DFT results

Formula & Symmetry & System & Method & Remark & Formation energy per atom [eV/atom] & experiment \\
\hline
monoclinic Ba2Ir2S3O & Pm, monoclinic & - & vdW-DF-cx & - & -1.3 & - \\
tetragonal Sr4Sb2N & I4/mmm, tetragonal & - & PBEsol & - & -0.9 & - \\
Mo3WPt4 & Fmm2 & - & AM05 & doubtful: it includes the strain energy of another functional's geometry & -0.3 & - \\
V2MnPd6 & C2/m & - & TM & doubtful: it includes the strain energy of another functional's geometry & -0.2 & - \\
sulvanite-type copper vanadium selenide & - & - & MACE-MPA-0+D3(BJ) (machine-learned potential) & - & -0.4 & - \\
monoclinic Ga2Al2NP3 & Cm, monoclinic & - & PBEsol & - & -0.5 & - \\
Pt3TeS5 & Cm & - & r2SCAN+D3(BJ) & - & -0.5 & - \\
monoclinic NbNi2Te2Se & P21/m, monoclinic & nanosheet, 1-layer-thick film & PBEsol & doubtful: it includes the strain energy of another functional's geometry & -0.3 & - \\
monoclinic BaSeP2O8 & C2/m, monoclinic & - & PBEsol & - & -2.1 & - \\
trigonal LaPuBr6 & P-3, trigonal & - & PBEsol & - & -2.0 & - \\
cubic TiCu2Ga & Fm-3m, cubic & - & PBEsol & - & -0.3 & - \\
monoclinic Ag2HgGeTe2S2 & C2, monoclinic & - & PBEsol & - & -0.1 & - \\
trigonal PdAuIn2 & P-3m1, trigonal & - & BLYP & doubtful: it includes the strain energy of another functional's geometry & -0.2 & - \\
Cd6Te4SSe & Cm & - & r²SCAN & - & -0.6 & - \\
hexagonal Ti3Co2Au3 & P-62m, hexagonal & - & HSE06 & doubtful: it includes the strain energy of another functional's geometry & -0.3 & - \\
monoclinic CoSbP & P21/c, monoclinic & - & PET-OMat-S+D3(BJ) (machine-learned potential) & - & -0.4 & - \\
MnP-type RhSb & - & - & PET-OMAD-S (machine-learned potential) & - & -0.5 & - \\
orthorhombic ScMn2C2 & Fddd, orthorhombic & - & r2SCAN+rVV10 & - & -0.3 & - \\
tetragonal MnFeCu2Te4 & P-42m, tetragonal & - & MACE-MPA-0 (machine-learned potential) & not the ground state & -0.1 & - \\
La2Ni2In & P4/mbm & - & r²SCAN & - & -0.5 & - \\
tetragonal La2Pd2Ge & P4/mbm, tetragonal & - & r2SCAN+D3(BJ)-ATM & - & -0.9 & - \\
Ta5Au & Cmmm & - & HSE06 & doubtful: it includes the strain energy of another functional's geometry & 0.0 & - \\
rhombohedral MnGeTe3 & R-3, rhombohedral & nanosheet, 1-layer-thick film & r²SCAN & doubtful: it includes the strain energy of another functional's geometry & -0.2 & - \\
monoclinic Ta2Te3 & P21/m, monoclinic & nanosheet, 1-layer-thick film & rVV10 & - & -0.1 & - \\
orthorhombic Ni7Cu5 & Pmm2, orthorhombic & - & r²SCAN & - & 0.0 & - \\
orthorhombic Li6Zn5Sn & Immm, orthorhombic & - & AM05 & doubtful: it relaxed to a cell whose proportions differ from the given one's by over 8% & -0.1 & - \\
UCu2P2 & P-3m1 & - & PBEsol & doubtful & -0.5 & - \\
tetragonal LaPdAgSn2 & P4/nmm, tetragonal & - & HSE06 & doubtful: it includes the strain energy of another functional's geometry & -0.8 & - \\
hexagonal Zr6PdTe2 & P-62m, hexagonal & - & HSE06 & doubtful: it includes the strain energy of another functional's geometry & -0.7 & - \\
SnZn2HgS4 & P-42m & - & r²SCAN & - & -0.5 & - \\
monoclinic dibarium trisilicate & P21/c, monoclinic & - & HSE06 & - & -3.1 & formation enthalpy -1002.5 kcal/mol (298 K) \\
tetragonal La9Ga4 & I4/m, tetragonal & - & MACE-MPA-0 (machine-learned potential) & - & -0.4 & - \\